With r²SCAN+rVV10, we obtain for a surface W atom (bonded to 10 W, and to Br of the adsorbate; level with the adsorbate-free surface's top heavy atom; one of 2 alike) beside reacted HBr (split into Br (on W) and H (on W)) on bare W(110) (coverage 0.88 per nm²) (remark: other products may be lower) a shortest bond length W-W of 2.68 Å, a longest bond length W-W of 3.20 Å and a bond length W-Br (to the adsorbate) of 2.72 Å.